Computed values

We ran r2SCAN on Pt6AgSn [P4/mmm] and found that its elastic tensor component C11 is 261 GPa, its elastic tensor component C12 is 197 GPa, its elastic tensor component C13 is 201 GPa, its elastic tensor component C33 is 263 GPa, its elastic tensor component C44 is 68.7 GPa and its elastic tensor component C66 is 58.6 GPa. When Na3Tl3PuBr8 [R-3m] is calculated with r²SCAN+U, the computed bandgap is 0.15 eV. When Zr2CS [R3m] is calculated with r2SCAN, the spectral position of the reflectivity minimum is 410 nm and the R at the reflectance dip is 34 %. When orthorhombic strontium hexafluorozirconate [Cmme, No. 67] is calculated with r²SCAN+SOC, the spin splitting ΔEVB is 0.00 meV, the valence-band spin-splitting strength αv is 0.00 eV Å, the conduction-band spin splitting is 0.00 meV and the SOC-induced spin-splitting parameter α (conduction band) is 0.00 eV Å. We ran r2SCAN on monoclinic Ag1 Au1 La2 Rh1 [P2₁/m, No. 11] and found that its La 5d contribution to N(EF) in states per eV per La atom is 0.98, its La 4f contribution to N(EF) in states per eV per La atom is 0.095, its Rh 4d contribution to N(EF) in states per eV per Rh atom is 0.33, its Ag 4d contribution to N(EF) in states per eV per Ag atom is 0.038 and its Au 5d contribution to N(EF) in states per eV per Au atom is 0.054. When Sc6RhO12 [R-3] is calculated with r2SCAN, the mean Bader charge on scandium atoms is 2.11 e, the mean Bader charge on rhodium atoms is 2.04 e and the mean Bader charge on oxygen atoms is -1.23 e. We ran r²SCAN+rVV10 on triclinic Cl6 Mg2 Sc1 [P1̄, No. 2] and found that its shortest Mg–Cl bond length is 2.48 Å and its shortest Sc–Cl bond length is 2.55 Å. When monoclinic Co3 Ir2 [C2/m, No. 12] is calculated with r2SCAN, the shear modulus is 103 GPa, the Young's modulus is 266 GPa, the Poisson coefficient is 0.29, the volumetric mass density is 14.9 g/cm^3, the bulk modulus under hydrostatic loading is 213 GPa and the universal anisotropic index is 1.1. When orthorhombic Cr1 Rb2 S4 Ti1 [Fddd, No. 70] is calculated with r²SCAN+rVV10, the E_hull is 79 meV/atom, the E_coh is 4.20 eV per atom and the volumetric mass density is 2.95 g/cm^3. When orthorhombic CsOH·2H₂O [Pca2₁, No. 29] is calculated with r2SCAN, the CBM effective mass is 0.45 mₑ. When TiTa3Mn4 [P4/mmm] is calculated with r2SCAN, the abs(m_spin) on Ti (SOC) is 0.21 Bohr magnetons and the net spin magnetisation including spin-orbit coupling is 0.43 μB per formula unit. When Y11Mg9Pd4 [Cmmm] is calculated with r2SCAN, the magnetization M is 0.04 Bohr magnetons per atom. When monoclinic As1 Cu4 K1 S4 [P2₁, No. 4] is calculated with r2SCAN, the electric field gradient Vzz at K is -1.34 ×10²¹ V/m², the ηQ(K) is 0.99, the modulus of the potassium nuclear quadrupole coupling e²Qq/h is 1.96 MHz, the highest K NQR frequency is 1.13 MHz, the electric field gradient Vzz at As is -17.2 ×10²¹ V/m² and the ηQ(As) is 0.21. When ZnCrSnSe4 [Imma] is calculated with r2SCAN, the volume per atom is 23.3 Å^3/atom. When PbMnCl4 [I41/amd] is calculated with r²SCAN+U+rVV10, the me* in the ab plane is 1.0 mₑ and the effective mass of electrons along the crystallographic c axis is 1.3 mₑ. When tetragonal Au4 Ba1 Sb4 [P4₂/n, No. 86] is calculated with r²SCAN+rVV10, the mean Bader basin volume V_Bader of Ba is 28.9 Å^3, the mean Bader basin volume V_Bader of Au is 27.0 Å^3 and the mean Bader basin volume V_Bader of Sb is 25.6 Å^3. When orthorhombic Pd2 Rh1 Y5 [Pbam, No. 55] is calculated with r2SCAN, the mean Bader charge on yttrium atoms is 1.47 e, the mean Bader charge on rhodium atoms is -2.73 e and the mean Bader charge on palladium atoms is -2.31 e. When Ca3Pt3Cu [Cmcm] is calculated with r2SCAN (remark: metallic, and in good metals electrons carry most of the heat), the B/G is 2.59, the longitudinal wave speed cL is 3.79 km s⁻¹, the transverse speed of sound is 1.91 km s⁻¹, the mean acoustic wave velocity is 2.14 km s⁻¹, the Debye temp. is 230 K and the glass limit of κ_lat is 0.55 W/(m·K). When orthorhombic Se3 Sn2 Te1 [Pmn2₁, No. 31] is calculated with HSE06, the computed min. direct gap is 0.29 eV, the computed energy gap including spin-orbit interaction is 0.25 eV and the computed smallest direct gap including spin–orbit coupling (SOC) is 0.31 eV. We ran r²SCAN+rVV10 on 155Gd Mössbauer spectroscopy of trigonal As1 Cl2 Gd2 [P3̄m1, No. 164] and found that its Gd isomer shift relative to the SmPd₃ source is 0.62 mm/s, its Gd quadrupole interaction eQV_zz is 0.96 mm/s, its electric field gradient Vzz at Gd is 2.19 ×10²¹ V/m² and its ηQ(Gd) is 0.00. We ran r²SCAN+U on tetragonal Al1 Ca3 Fe1 Hf2 O12 Si1 [I4̄2d, No. 122] and found that its abs(m_spin) on Fe (SOC) is 3.78 Bohr magnetons. We ran r2SCAN on cubic As1 Ge1 V6 [Pm3̄, No. 200] and found that its imaginary part of the dielectric constant due to interband transitions at 3 eV is 21 and its imaginary part of the dielectric constant due to interband transitions at 5 eV is 8.1. We ran r2SCAN on orthorhombic Ca2 Ge1 Ni2 [Fdd2, No. 43] and found that its formation enthalpy is -0.41 eV per atom. When monoclinic Ag1 Ba3 Cu1 [C2/m, No. 12] is calculated with r²SCAN+rVV10, the product of resistivity and electron mean free path along the least favourable axis is 64.1 ×10⁻¹⁶ Ω m² and the transport spin polarization Pt is 6 %.